DFT results

ωB97M-V//ωB97X-D3(BJ) run on gas-phase abstraction pathway from Sn(CH₃)₄ + CF₃ to Sn(CH₂)(CH₃)₃ + CHF₃ finished: ΔrH(298 K) = -15.4 kJ/mol, ΔGr at 1 bar and 100 °C = -26.2 kJ/mol, ΔGr at 1 bar and 200 °C = -29.0 kJ/mol, ΔGr at 1 bar and 300 °C = -31.8 kJ/mol, ΔGr at 1 bar and 400 °C = -34.7 kJ/mol